Computed values

[PET-MAD-S 1.6 (machine-learned potential)] tetragonal Au5Li4 (space group I4/mmm, no. 139): volume per atom = 16.5 Å³/atom
[r2SCAN meta-GGA] monoclinic Ba2O5Y2 (space group P21/c, no. 14), on the lattice of Ba2Bi2O5 (remark: doubtful: a control may not isolate what it is meant to, or may not be quite as described): absorption edge at α = 10 μm⁻¹ = 4.704 eV, R at 589 nm = 11.89 %, refractive index n (λ = 589 nm) = 2.052, refractive index n (λ = 193 nm) = 2.410, extinction coefficient at 193 nm = 1.137
[r2SCAN meta-GGA] rhombohedral Mn3Se6V (space group R-3, no. 148), +0.8% biaxial strain in the (0001) plane: unit-cell edge length a = 6.494 angstrom, unit-cell parameter c = 17.34 angstrom, mass per unit volume = 5.423 g/cm^3, ⟨d_NN⟩ = 2.558 angstrom, shortest Se–X distance (X in the first shell) = 2.552 angstrom, longest Se–neighbour distance in the first coordination sphere = 2.637 angstrom
[revTPSS] orthorhombic Au5CaSi2 (space group Immm, no. 71) (remark: doubtful: it includes the strain energy of another functional's geometry): formation energy per atom = -0.30 eV atom⁻¹
[DFT (PBEsol)] CoPb (space group C2/m): calculated bandgap = 0.00 eV
[DD-r2SCANH] Sr2SnBr8 (space group C2/m): calculated lowest direct band-gap energy E_dir = 2.851 eV, median energy of optical transitions = 9.245 eV
[AM05] NdRh6Ge4 (space group P-6m2), at 16 GPa: N(E) within ~0.4 eV of E_F = 0.373 states/eV per atom
[PET-OMat-S (machine-learned potential)] trigonal Al4As3B2N3 (space group P3m1, no. 156): volume per atom = 14.1 Å³/atom
[MS-PBEl] LiLa2O3H (space group Immm), +3% shear strain between [100] and [010]: average electron effective mass = 0.65 m_e
[HSE06 hybrid DFT] Co3Ru2Cu2 (space group C2/m), on the lattice of Co3Ni2Cu2: calculated bandgap = 0.00 eV
[HSEsol] monoclinic In2Pd4SbSn (space group Pm, no. 6): calculated bandgap = 0.00 eV
[MACE-MPA-0 (machine-learned potential)] Mn3CoAl4 (space group P4/mmm): bulk modulus B_0 = 142 GPa
[HSE06 hybrid DFT] tetragonal CdSnTe4Zn2 (space group I-4, no. 82): formation energy per atom = -0.40 eV atom⁻¹
[rVV10] triclinic C6H10ClNPbS2 (space group P-1, no. 2) (remark: doubtful: it relaxed to a cell whose proportions differ from the given one's by over 8%): average electron effective mass = 1.42 m_e
[DD-PBE0] cristobalite-type GeO2 (space group P41212, no. 92): calculated bandgap = 7.50 eV [expt.: GeO2 (amorphous): optical gap 5.6 eV (absorption edge, fused glass)]
[r2SCAN meta-GGA] tetragonal CuRh8 (space group I4/mmm, no. 139): N(E) within ~0.2 eV of E_F = 1.646 states/eV per atom, G_VRH = 126.7 GPa, modulus of elasticity (Hill average) = 327.5 GPa, second-order elastic constant C11 = 448.8 GPa, second-order elastic constant C12 = 142.2 GPa, second-order elastic constant C13 = 197.4 GPa